amorphous InGaZnO4 of low density (4.75 g/cm³), O atom (bonded to 1 Ga and 2 Zn; 3.92 Å from the defect) at interstitial H (charge -1; as H on metal; nearest metals Zn at 1.7 Å, In at 1.8 Å, Zn at 2.9 Å, In at 3.2 Å and Ga at 3.3 Å) by r2SCAN (remark: not checked against measurements; a learned potential made the glass; usually not the lowest form at this charge; without the cell's charged background, about 0.2 eV higher per unit of positive charge; with the core hole its sign may differ) → O 1s BE shift (initial state only) vs. mean O BE of the defect-free film -0.19 eV, ΔEB(O 1s, initial state) with respect to the same site in the defect-free cell 0.04 eV
α-cristobalite SiO₂(101) at a single-silanol coverage of 4.9 groups/nm², etch step (*O)3SiH + HF(g) + H2O(g) → (*O)3SiF + H2(g) + H2O(g) (HF replacing H, with H2O as the proton's relay), in-plane cell area of 1.63 nm² by HSE06-D3(BJ)//r2SCAN+rVV10 (remark: not checked against measurements) → coadsorption energy E_coads of both reactant molecules (negative = bound) -1.29 eV, net energy change from isolated reactants to isolated products -1.31 eV, ΔE_rxn from isolated reactants to adsorbed products (before desorption) -2.06 eV, E_des (both gaseous products together) 0.74 eV